Computed values

Ti2MnIr2NiAl2 (space group P-4m2) by DFT-PBEsol → DOS within ~0.4 eV of E_F 0.481 states/eV per atom
Ga3AlN3As (space group Cm) by HISS → DOS within ~0.4 eV of E_F 0.007 states/eV per atom